At the r2SCAN level, MnIn$_2$AlS$_6$ [C2/c, no. 15] shows an average volume per atom of 21.2 Å³/atom.
At the r2SCAN + spin-orbit coupling level, C$_2$H$_6$F$_3$NOSi [P2$_1$/c, no. 14] shows a VB spin splitting of 0.00 meV, a coefficient α of the SOC-induced valence-band spin splitting of 0.00 eV Å, a conduction-band spin splitting Δ$_c$ of 0.00 meV and a spin-splitting strength α in the conduction band of 0.00 eV Å.
According to r2SCAN, Ir$_5$PdAl$_6$ [Cmmm, no. 65] has a CIELAB lightness of 72, a redness (a*) of 4, a CIE 1976 b* coordinate of 6 and a CIELAB chroma C* of 7.
At the r2SCAN level, La$_3$FeC$_4$ [C2/m, no. 12] shows a local magnetic moment on Fe of 1.11 μ_B.
At the r2SCAN level, CsCdScO$_3$ [Cmcm, no. 63] shows a conduction-band effective mass along b of 0.40 m0, an electron mass parallel to the a-axis of 0.46 m0 and an electron effective mass m$_e$* along the c direction of 0.64 m0.
At the r2SCAN+rVV10 level, LiBeBr$_3$ [P2$_1$/m, no. 11] shows a ΔE$_f$ of -1.34 eV atom⁻¹.
At the r2SCAN+rVV10 level, monoclinic Rb3Bi2USe6 [C2/m] shows an absolute value of the spin moment μ$_S$ at the U site (SOC included) of 2.47 μ_B.
According to r2SCAN+rVV10 shifted to the HSE06 gap, IrBr2Cl [C2/m] has an index of refraction at 589 nm for light polarized 32° from the c-axis of 2.26, a refractive index at 589 nm for light polarized along b of 2.46 and a RI at 589 nm (vibration direction 14° from a) of 2.54.
According to r2SCAN + spin-orbit coupling, Sr$_2$VN$_3$ [C2/c, no. 15] has a VB spin splitting of 0.00 meV, a coefficient α of the SOC-induced valence-band spin splitting of 0.00 eV Å, a conduction-band spin splitting Δ$_c$ of 0.00 meV and a spin-splitting strength α in the conduction band of 0.00 eV Å.
At the HSE06 level, Na$_3$MnCr$_3$O$_8$ [R-3m, no. 166] shows a computed E$_{gap}$ of 3.16 eV.
According to r2SCAN, ZrTiMn [Imma] has a ρλ figure of merit along the worst transport axis of 23.5 ×10⁻¹⁶ Ω m² and a transport spin polarization of 26 %.
According to r2SCAN, Ca2Ir4Ge3Si [P-4m2] has a density of states at the Fermi level of 0.40 per eV per atom.
According to r2SCAN, HfTi2Ta [P4/mmm] has an absolute value of the spin moment μ$_S$ at the Ti site (SOC included) of 1.14 μ_B.
At the r2SCAN level, Ir6Sn2B [Fm-3m] (remark: metallic, and in good metals electrons carry most of the heat) shows a bulk-to-shear modulus ratio of 2.20, a longitudinal acoustic velocity of 5.00 km s⁻¹, a transverse elastic wave velocity v$_t$ of 2.66 km s⁻¹, an average sound velocity of 2.97 km s⁻¹, a Debye characteristic temperature of 362 K and a minimum lattice thermal conductivity κ$_{min}$ of 0.96 W/m·K.
According to r2SCAN, CaHf(PO$_4$)$_2$ [Pnma, no. 62] has an E$_{coh}$ with spin-orbit coupling of 6.22 eV atom⁻¹.
According to r2SCAN, Sc4In [I4/m] has a computed E$_{gap}$ of 0.00 eV.